Calculated properties

[r2SCAN+rVV10] Pt_3 supported on β-Si3N4 (10-10) with 4.5 NH2 per nm² and 4.5 NH per nm², lowest-lying isomer found, unreacted with the support (remark: this method missed its lab check; may include a change of the surface itself): formation energy per metal atom (reference: bulk metal) = 2.13 eV, per-atom atomisation energy of the adsorbed cluster into gas-phase atoms, leaving the clean slab = 3.98 eV